Simulation summary

When BaPtSi3 (I4mm) is calculated with PBEsol + SOC, the plasma energy is 4.3 eV, the root mean square Fermi speed is 0.63 ×10⁶ m/s, the coupling weighted logarithmic mean phonon energy is 22 meV, the coupling weighted root mean square phonon energy is 27 meV, the lambda times mean square phonon energy is 330 meV² and the phonon energy below which half of lambda lies is 25 meV. We ran r2SCAN on Cr2HfS4 (C2/m) (at a temperature of 600 K) (remark: metallic, and in good metals electrons carry most of the heat; the lattice part leaves out scattering by electrons, so may be too high) and found that its lattice thermal conductivity is 1.6 W/(m K), its isotopically pure lattice thermal conductivity is 1.6 W/(m K), its lattice thermal conductivity in 100 nm grains is 1.3 W/(m K), its lattice thermal diffusivity is 0.72 mm²/s, its isochoric heat capacity is 2.19 MJ/(m³ K) and its heat capacity weighted anharmonic linewidth percent of frequency is 6.2. When CaIn2 (P63/mmc) is calculated with r2SCAN, the percent change of axes for 1 percent of volume (a) is 0.27 and the percent change of axes for 1 percent of volume (c) is 0.46. When orthorhombic MnGeN2 is calculated with r²SCAN and HSE06, the largest shear thickness coupling k2 is 2.4 %, the largest clamped film e31f is 0.71 C/m² and the largest harvesting figure is 5.2 GPa. When LaMoN3 (R3c) (at a temperature of 600 K) is calculated with r2SCAN, the frequency below which heat is carried (50%) is 68 cm-1 and the frequency below which heat is carried (90%) is 379 cm-1. We ran r2SCAN on nordenskiöldine (CaSn(BO3)2) (at a temperature of 600 K) and found that its median free path (heat carriers) is 21 nm, its median speed (heat carriers) is 3.5 km/s and its median lifetime (heat carriers) is 5.1 ps. When holes in Ba8As5F (I-4) is calculated with HSE06 + SOC, the Seebeck coefficient at 900 K (doping 1e+18 per cm³) is 673 μV/K, the Seebeck coefficient at 900 K (doping 1e+19 per cm³) is 476 μV/K, the Seebeck coefficient at 900 K (doping 1e+20 per cm³) is 282 μV/K and the Seebeck coefficient at 900 K (doping 1e+21 per cm³) is 112 μV/K. When Mg15ZnO16 (P4/mmm) is calculated with r2SCAN, the rms displacement along one axis at 298 K (Mg) is 0.063 Å, the rms displacement along one axis at 298 K (Zn) is 0.066 Å and the rms displacement along one axis at 298 K (O) is 0.063 Å. When electron transport in TlYS2 (R-3m) is calculated with r²SCAN + SOC, the Seebeck coefficient at 600 K (doping 1e+18 per cm³) is -696 μV/K, the Seebeck coefficient at 600 K (doping 1e+19 per cm³) is -498 μV/K, the Seebeck coefficient at 600 K (doping 1e+20 per cm³) is -302 μV/K and the Seebeck coefficient at 600 K (doping 1e+21 per cm³) is -125 μV/K. We ran r²SCAN+rVV10 and r²SCAN on HgCd2Te2Se (Cmc21) and found that its strongest infrared line is 137 cm-1, its strongest infrared line's intensity is 229 km/mol, its total infrared intensity is 872 km/mol and its highest polar longitudinal frequency is 195 cm-1. We ran HSE06 + SOC on PbSe (Cmcm) and found that its undoped carriers of each sign (600 K) is 9.2e+15 per cm³ and its undoped carriers of each sign (900 K) is 3.9e+17 per cm³. When quartz (SiO2) (P3221) is calculated with r2SCAN, the band edge's slope at 300 K (valence edge at a fixed lattice) is 0.37 meV/K, the band edge's zero point shift (valence edge at a fixed lattice) is 452 meV and the band edge's shift at 300 K (valence edge at a fixed lattice) is 512 meV. We ran r2SCAN on AgAl(SO4)2 (C2/m) and found that its formation energy is -1.71 eV/atom. When KAuSe2 (P4/mbm) (at a temperature of 600 K) is calculated with r²SCAN+rVV10, the median free path (heat carriers) is 8.5 nm, the median speed (heat carriers) is 1.8 km/s and the median lifetime (heat carriers) is 4.2 ps. We ran r2SCAN on Sr3Pd7B2 (R-3m) and found that its electron phonon coupling lambda is 0.16, its three lowest branches share of lambda is 17 %, its superconducting temperature is 0.00 K, its superconducting temperature anisotropic is 0.00 K, its Sommerfeld coefficient with phonon enhancement is 7.1 mJ/(K² mol of formula units) and its states of both spins at Fermi level is 0.22 per eV per atom. When W3Te2Se2S2 (P3m1) is calculated with r²SCAN+rVV10, the energy above hull is 81 meV/atom, the cohesive energy is 5.11 eV/atom, the density is 8.66 g/cm³ and the formation energy with spin-orbit coupling is -0.441 eV/atom.